Simulation summary

| formula | space group | method | remark | bulk modulus B0 [GPa] |
|---|---|---|---|---|
| Sb2ScAlO6 | R3m | SevenNet-l3i5+D3(BJ) (machine-learned potential) | - | 94 |
| CdHg2Zn2Se5 | Imm2 | Stillinger-Weber (force field) | - | 57 |
| CoNi2Ga3 | P4/mmm | SevenNet-0 (machine-learned potential) | - | 158 |
| Y3Ir2RhZn3 | P-62m | PET-OMAD-S (machine-learned potential) | - | 115 |
| Na5RuO4 | C2/m | SevenNet-0 (machine-learned potential) | - | 50 |
| Nb5S4 | I4/m | PET-MAD-S 1.6 (machine-learned potential) | - | 129 |
| VMnFeGa | F-43m | PET-OMat-S (machine-learned potential) | - | 193 |
| AuAg2Sn4 | C2/m | SevenNet-0 (machine-learned potential) | doubtful: it relaxed to a cell whose proportions differ from the given one's by over 8% | 61 |
| Co4Cu3PtNi6 | P1 | MACE-MPA-0 (machine-learned potential) | - | 186 |
| Ti4WCo3 | P4/mmm | MACE-MPA-0 (machine-learned potential) | - | 173 |
| MgYAg2 | P4/mmm | DFT-PBEsol | - | 70 |
| TiPd2In | P63/mmc | PET-MAD-S 1.6 (machine-learned potential) | - | 132 |